harmonic transition-state theory on optB88-vdW//rev-vdW-DF2 predicts that the reaction BH2N(C(CH3)(NCH3))(CH3)* → BHN(C(CH3)(NCH3))(CH3)* + H* on Ru(10-15) (remark: the same calculation in rev-vdW-DF2 missed its lab check on barriers; a bond is so stretched that an adsorbate may be little more than its pieces) has a log10 of the backward rate constant in s⁻¹ (300 °C, per site at unit coverages) of 7.5.

harmonic transition-state theory on optB88-vdW//rev-vdW-DF2 predicts that the surface step NH3* + F* → NH2* + HF* on the (211) face of rhodium (remark: the same calculation in rev-vdW-DF2 missed its lab check on barriers) has a log10 of the backward rate constant in s⁻¹ (300 °C, per site at unit coverages) of 8.5.

harmonic transition-state theory on rev-vdW-DF2 predicts that the step WOF4* + Si* → WOF3* + SiF* on the Si-terminated (112) facet of the tetragonal phase of WSi2 (remark: this method missed its lab check on barriers; the surface itself rearranges) has a log10 of the backward rate constant in s⁻¹ (300 °C, per site at unit coverages) of -4.9.

harmonic transition-state theory on optB88-vdW//rev-vdW-DF2 gives the surface reaction SiI3CH3_ads → CH3_ads + SiI3_ads over Mo(110) (remark: the same calculation in rev-vdW-DF2 missed its lab check on barriers; it probably has a faster way to split; only an estimate, as no saddle converged; a reactant or product has no intact minimum) a log10 of the backward rate constant in s⁻¹ (300 °C, per site at unit coverages) of -2.7.

harmonic transition-state theory on rev-vdW-DF2 predicts that the reaction SiBr* + H* → HBr* + Si* on Si-terminated C54-TiSi2(111) (remark: this method missed its lab check on barriers; the surface itself rearranges; only an estimate, as no saddle converged) has a log10 of the backward rate constant in s⁻¹ (300 °C, per site at unit coverages) of 9.6.

harmonic transition-state theory on optB88-vdW//rev-vdW-DF2 predicts that the reaction cyclo[CCCHCHCH]* → CHCHCHCC* on Si-terminated PtSi(011) (axes b < a < c) (remark: the same calculation in rev-vdW-DF2 missed its lab check on barriers; the surface itself rearranges) has a log10 of the backward rate constant in s⁻¹ (300 °C) of -0.9.

harmonic transition-state theory on RPBE//rev-vdW-DF2 predicts that the reaction Mo(N(CH3)2)(NH3)* → Mo(N(CH3)2)* + NH3* on Mo/N-terminated β-Mo2N(001) (remark: the program warned about an electronic state) has a log10 of the backward rate constant in s⁻¹ (300 °C, per site at unit coverages) of 6.5.

harmonic transition-state theory on optB88-vdW//rev-vdW-DF2 predicts that the reaction Al(acac)Cl2* → Al(acac)Cl* + Cl* on Al/Co-terminated CoAl(110) (acac: acetylacetonate) (remark: the same calculation in rev-vdW-DF2 missed its lab check on barriers; the program warned about an electronic state; the saddle has no imaginary mode on a rigid slab) has a log10 of the backward rate constant in s⁻¹ (300 °C, per site at unit coverages) of 8.3.

harmonic transition-state theory on optB88-vdW//rev-vdW-DF2 predicts that the elementary step NH3* + F* ⟶ NH2* + HF* on Al-terminated γ-phase TiAl(110) (remark: the same calculation in rev-vdW-DF2 missed its lab check on barriers) has a log10 of the backward rate constant in s⁻¹ (300 °C, per site at unit coverages) of 8.0.

harmonic transition-state theory on RPBE//rev-vdW-DF2 predicts that *CH2C(CH)N → *CH2CCH + *N on theta-CuAl2(001) (Al-terminated) has a log10 of the backward rate constant in s⁻¹ (300 °C, per site at unit coverages) of -3.8.

harmonic transition-state theory on optB88-vdW//rev-vdW-DF2 predicts that the reaction NH* + O* → OH* + N* on Al-terminated RuAl(100) (remark: the same calculation in rev-vdW-DF2 missed its lab check on barriers) has a log10 of the backward rate constant in s⁻¹ (300 °C, per site at unit coverages) of 9.3.

harmonic transition-state theory on r2SCAN+rVV10//rev-vdW-DF2 predicts that the elementary step hfac* + CH3CH2OH* → H(hfac)* + CH3CH2O* over Cu(111) (Hhfac: hexafluoroacetylacetone (enol), hfac: hexafluoroacetylacetonate) (remark: the same calculation in rev-vdW-DF2 missed its lab check on barriers) has a log10 of the backward rate constant in s⁻¹ (300 °C, per site at unit coverages) of 12.7.

harmonic transition-state theory on rev-vdW-DF2 predicts that the carbon-depositing step COH* → OH* + C* on mixed cobalt/silicon-terminated CoSi(100) (remark: this method missed its lab check on barriers; the surface itself rearranges) has a log10 of the backward rate constant in s⁻¹ (300 °C, per site at unit coverages) of 0.5.

harmonic transition-state theory on rev-vdW-DF2 gives the reaction C2H4* → CH2CH* + H* on Ir(111) precovered with 3.9 C per nm² (1.03 nm² cell) (remark: this method missed its lab check on clean surfaces' barriers; the layer rearranges into a lower form than its reference; the search may have missed a lower arrangement of the layer) a log10 of the backward rate constant in s⁻¹ (300 °C, per site at unit coverages) of 9.6.

harmonic transition-state theory on optB88-vdW//rev-vdW-DF2 predicts that the reaction SiH4* → SiH3* + H* on Si-terminated tetragonal MoSi2(112) precovered with 4.0 N(CH3)2 per nm² (1.24 nm² cell) (remark: the same calculation in rev-vdW-DF2 missed its lab check on clean surfaces' barriers; an adsorbed state may be short-lived; the saddle has no imaginary mode on a rigid slab) has a log10 of the backward rate constant in s⁻¹ (300 °C, per site at unit coverages) of 0.1.

harmonic transition-state theory on RPBE//rev-vdW-DF2 gives the surface reaction NH3* + I* → NH2* + HI* on the Al-terminated Al3Ta(110) surface a log10 of the backward rate constant in s⁻¹ (300 °C, per site at unit coverages) of 9.7.